Computed values

[DFT (PBEsol)] ScV2 (No. 191), under biaxial strain of +1% in the (0001) plane: DOS near EF (about ±0.2 eV) = 1.066 states/eV per atom, average band velocity magnitude at EF = 2.637 10⁵ m/s, energy difference ΔE with respect to the unstrained lattice = 2.260 meV per atom, average in-plane stress (σxx + σyy)/2 (tensile > 0) = 2.422 GPa
[WC] Ta6Mo (No. 139), at 6 GPa: DOS near EF (about ±0.2 eV) = 1.122 states/eV per atom
[LAK] TaPt6Ga (P4/mmm): DOS near EF (about ±0.2 eV) = 0.180 states/eV per atom
[DFT (PBEsol)] NaLaPb2O6 (No. 123): DOS near EF (about ±0.2 eV) = 0.186 states/eV per atom
[r2SCAN+D3(BJ)+SOC] Sr2IrPt3In4 (P-4m2): DOS near EF (about ±0.2 eV) = 0.450 states/eV per atom
[vdW-DF-C09] Ti5In4 (I4/mmm), +4.5% shear strain between [100] and [001]: DOS near EF (about ±0.2 eV) = 0.781 states/eV per atom
[WC] SrAg6Si2 (No. 123): DOS near EF (about ±0.2 eV) = 0.303 states/eV per atom
[r2SCAN meta-GGA] Sc5P4Se (No. 71), at the lattice parameters of Sc5As4Se: DOS near EF (about ±0.2 eV) = 0.203 states/eV per atom
[DFT (PBEsol)] CoCu3Ti3Al (No. 21) (remark: doubtful: the average over energy may be far from the value at the Fermi level itself, and can even change the other way): DOS near EF (about ±0.2 eV) = 0.940 states/eV per atom
[DFT (PBEsol)] KVHFCl2 (No. 47): DOS near EF (about ±0.2 eV) = 0.464 states/eV per atom, spin polarization near EF = 100 %, largest local magnetic moment (spin contribution) = 1.791 μB
[DFT (PBEsol)] Zr2WSi2 (P4/mbm), +0.8% biaxial strain in the (001) plane: DOS near EF (about ±0.2 eV) = 0.332 states/eV per atom, energy difference ΔE with respect to the unstrained lattice = 2.226 meV per atom, average in-plane stress (σxx + σyy)/2 (tensile > 0) = 2.798 GPa
[vdW-DF3-opt1] SrPd2SnP (No. 107): DOS near EF (about ±0.2 eV) = 0.460 states/eV per atom